With DFT (PBEsol), we obtain for SrNiTeO₆ in P312, trigonal (+2.4% biaxial strain in the (0001) plane) an energy relative to the unstrained cell of 12.06 meV/atom and a mean in-plane stress, positive in tension of 6.010 GPa.
Calculations on Al₃Ga₂Sb₂As₃ in Cm, monoclinic (+1% biaxial strain in the (001) plane, other dimensions held) with DFT (PBEsol) yield an energy relative to the unstrained cell of 2.287 meV/atom and a mean in-plane stress, positive in tension of 1.432 GPa.